DFT results

r²SCAN run on Mg2Ti (P6/mmm) (remark: doubtful: a missing or small moment may come from starting with too little spin, or none) finished: resistivity times mean free path, ρλ (in the basal plane) = 13.69 10⁻¹⁶ Ω m², resistivity times mean free path, ρλ (along c) = 6.314 10⁻¹⁶ Ω m²
r²SCAN run on NiCu2 (I4/mmm), on the lattice of PdCu2 finished: resistivity times mean free path, ρλ (in the basal plane) = 10.18 10⁻¹⁶ Ω m², resistivity times mean free path, ρλ (along c) = 9.561 10⁻¹⁶ Ω m²
r2SCAN+rVV10 run on PdTi2Zr (P4/mmm) finished: resistivity times mean free path, ρλ (in the basal plane) = 9.950 10⁻¹⁶ Ω m², resistivity times mean free path, ρλ (along c) = 16.68 10⁻¹⁶ Ω m²
GGA-PBEsol run on AsSc2 (P4/nmm) finished: resistivity times mean free path, ρλ (in the basal plane) = 11.77 10⁻¹⁶ Ω m², resistivity times mean free path, ρλ (along c) = 81.68 10⁻¹⁶ Ω m², Poisson's ratio (Hill average) = 0.227, longitudinal speed of sound in a polycrystal = 6.037 km/s, transverse speed of sound in a polycrystal = 3.589 km/s, elastic Debye temperature = 441.8 K
GGA-PBEsol run on Ag2AlLa2Si (P3m1) finished: resistivity times mean free path, ρλ (in the basal plane) = 18.46 10⁻¹⁶ Ω m², resistivity times mean free path, ρλ (along c) = 27.10 10⁻¹⁶ Ω m², Poisson's ratio (Hill average) = 0.320, longitudinal speed of sound in a polycrystal = 4.148 km/s, transverse speed of sound in a polycrystal = 2.134 km/s, elastic Debye temperature = 248.1 K
optB88-vdW run on PdAg (P-6m2) finished: resistivity times mean free path, ρλ (in the basal plane) = 8.257 10⁻¹⁶ Ω m², resistivity times mean free path, ρλ (along c) = 13.29 10⁻¹⁶ Ω m²
GGA-PBEsol run on Pd2PtZn (P4/mmm) finished: resistivity times mean free path, ρλ (in the basal plane) = 6.684 10⁻¹⁶ Ω m², resistivity times mean free path, ρλ (along c) = 6.354 10⁻¹⁶ Ω m², Poisson's ratio (Hill average) = 0.378, longitudinal speed of sound in a polycrystal = 4.486 km/s, transverse speed of sound in a polycrystal = 1.987 km/s, elastic Debye temperature = 275.0 K
BEEF-vdW run on CuHLi (P4/mmm) finished: resistivity times mean free path, ρλ (in the basal plane) = 8.671 10⁻¹⁶ Ω m², resistivity times mean free path, ρλ (along c) = 10.78 10⁻¹⁶ Ω m²
GGA-PBEsol run on Ca2NNiPt (P4/mmm) finished: resistivity times mean free path, ρλ (in the basal plane) = 99.15 10⁻¹⁶ Ω m², resistivity times mean free path, ρλ (along c) = 7.154 10⁻¹⁶ Ω m², Poisson's ratio (Hill average) = 0.275, longitudinal speed of sound in a polycrystal = 4.886 km/s, transverse speed of sound in a polycrystal = 2.721 km/s, elastic Debye temperature = 351.6 K
DFT-LDA run on Pd (Fm-3m), -0.75% biaxial strain in the (111) plane finished: resistivity times mean free path, ρλ (in the basal plane) = 3.836 10⁻¹⁶ Ω m², resistivity times mean free path, ρλ (along c) = 4.471 10⁻¹⁶ Ω m², energy relative to the unstrained cell = 1.582 meV/atom, mean in-plane stress, positive in tension = -2.705 GPa
GGA-PBEsol run on TiMoRu (P4/nmm) finished: resistivity times mean free path, ρλ (in the basal plane) = 8.896 10⁻¹⁶ Ω m², resistivity times mean free path, ρλ (along c) = 19.27 10⁻¹⁶ Ω m², Poisson's ratio (Hill average) = 0.305, longitudinal speed of sound in a polycrystal = 6.282 km/s, transverse speed of sound in a polycrystal = 3.329 km/s, elastic Debye temperature = 453.2 K
r²SCAN run on AuCd (P4/mmm) finished: resistivity times mean free path, ρλ (in the basal plane) = 9.286 10⁻¹⁶ Ω m², resistivity times mean free path, ρλ (along c) = 9.243 10⁻¹⁶ Ω m²
GGA-PBEsol run on ZnSc3Ru2 (P4/mmm) finished: resistivity times mean free path, ρλ (in the basal plane) = 8.527 10⁻¹⁶ Ω m², resistivity times mean free path, ρλ (along c) = 9.566 10⁻¹⁶ Ω m², Poisson's ratio (Hill average) = 0.313, longitudinal speed of sound in a polycrystal = 5.270 km/s, transverse speed of sound in a polycrystal = 2.748 km/s, elastic Debye temperature = 358.6 K
GGA-PBEsol run on Pd2VZn (P4/mmm), cell parameters taken from VPd2Au finished: resistivity times mean free path, ρλ (in the basal plane) = 10.80 10⁻¹⁶ Ω m², resistivity times mean free path, ρλ (along c) = 11.16 10⁻¹⁶ Ω m²
GGA-PBEsol run on MoZr4 (I4/m) finished: resistivity times mean free path, ρλ (in the basal plane) = 9.892 10⁻¹⁶ Ω m², resistivity times mean free path, ρλ (along c) = 7.485 10⁻¹⁶ Ω m², Poisson's ratio (Hill average) = 0.333, longitudinal speed of sound in a polycrystal = 4.608 km/s, transverse speed of sound in a polycrystal = 2.308 km/s, elastic Debye temperature = 281.2 K
GGA-PBEsol run on Al2LaY (P4/mmm) finished: resistivity times mean free path, ρλ (in the basal plane) = 21.47 10⁻¹⁶ Ω m², resistivity times mean free path, ρλ (along c) = 27.26 10⁻¹⁶ Ω m², Poisson's ratio (Hill average) = 0.257
r²SCAN run on Hf2InN (R-3m) finished: resistivity times mean free path, ρλ (in the basal plane) = 16.43 10⁻¹⁶ Ω m², resistivity times mean free path, ρλ (along c) = 17.03 10⁻¹⁶ Ω m², energy relative to the P63/mmc structure = 43.64 meV/atom
r²SCAN run on Ir2ScZr (P4/mmm) finished: resistivity times mean free path, ρλ (in the basal plane) = 18.86 10⁻¹⁶ Ω m², resistivity times mean free path, ρλ (along c) = 6.754 10⁻¹⁶ Ω m²
GGA-PBEsol run on HfPdTaTi (P4mm) finished: resistivity times mean free path, ρλ (in the basal plane) = 7.202 10⁻¹⁶ Ω m², Poisson's ratio (Hill average) = 0.376
r²SCAN run on CNTiV (R3m) finished: resistivity times mean free path, ρλ (in the basal plane) = 8.075 10⁻¹⁶ Ω m², resistivity times mean free path, ρλ (along c) = 14.69 10⁻¹⁶ Ω m²
GGA-PBEsol run on CSi3 (P3m1), under 15 GPa pressure finished: resistivity times mean free path, ρλ (in the basal plane) = 8.636 10⁻¹⁶ Ω m², resistivity times mean free path, ρλ (along c) = 12.97 10⁻¹⁶ Ω m²
r²SCAN run on LaPdSi (P-6m2) finished: resistivity times mean free path, ρλ (in the basal plane) = 10.99 10⁻¹⁶ Ω m², resistivity times mean free path, ρλ (along c) = 38.51 10⁻¹⁶ Ω m²
GGA-PBEsol run on IrLa (P63/mmc) finished: resistivity times mean free path, ρλ (in the basal plane) = 26.68 10⁻¹⁶ Ω m², resistivity times mean free path, ρλ (along c) = 23.01 10⁻¹⁶ Ω m²
r²SCAN run on CuO (P42/mmc), -2.4% [001] uniaxial strain finished: resistivity times mean free path, ρλ (in the basal plane) = 15.92 10⁻¹⁶ Ω m², resistivity times mean free path, ρλ (along c) = 8.098 10⁻¹⁶ Ω m², energy relative to the unstrained cell = 5.144 meV/atom, uniaxial stress, positive in tension = -6.361 GPa
r²SCAN run on Ag2CuSn (P4/mmm), cell parameters taken from Pd2CuSn finished: resistivity times mean free path, ρλ (in the basal plane) = 9.131 10⁻¹⁶ Ω m², resistivity times mean free path, ρλ (along c) = 8.661 10⁻¹⁶ Ω m²
r²SCAN run on WPtAl2 (P4/mmm) finished: resistivity times mean free path, ρλ (in the basal plane) = 10.08 10⁻¹⁶ Ω m², resistivity times mean free path, ρλ (along c) = 7.434 10⁻¹⁶ Ω m²
optPBE-vdW run on L11 CuPt finished: resistivity times mean free path, ρλ (in the basal plane) = 6.910 10⁻¹⁶ Ω m², resistivity times mean free path, ρλ (along c) = 15.74 10⁻¹⁶ Ω m²
GGA-PBEsol run on W2Ir3Zn (P4/mmm) finished: resistivity times mean free path, ρλ (in the basal plane) = 7.652 10⁻¹⁶ Ω m², resistivity times mean free path, ρλ (along c) = 12.22 10⁻¹⁶ Ω m², Poisson's ratio (Hill average) = 0.271, longitudinal speed of sound in a polycrystal = 5.140 km/s, transverse speed of sound in a polycrystal = 2.880 km/s, elastic Debye temperature = 392.8 K
r²SCAN run on Al3Sr2Zn (R-3m) (remark: doubtful) finished: resistivity times mean free path, ρλ (in the basal plane) = 11.61 10⁻¹⁶ Ω m²
r²SCAN run on Ba2CuNi (R3m) finished: resistivity times mean free path, ρλ (in the basal plane) = 16.35 10⁻¹⁶ Ω m², resistivity times mean free path, ρλ (along c) = 18.44 10⁻¹⁶ Ω m²
BEEF-vdW run on GeTi2 (I4/mmm) finished: resistivity times mean free path, ρλ (in the basal plane) = 29.03 10⁻¹⁶ Ω m², resistivity times mean free path, ρλ (along c) = 14.79 10⁻¹⁶ Ω m²
r²SCAN run on AgAlMoNb (P4mm) finished: resistivity times mean free path, ρλ (in the basal plane) = 9.486 10⁻¹⁶ Ω m², resistivity times mean free path, ρλ (along c) = 24.08 10⁻¹⁶ Ω m²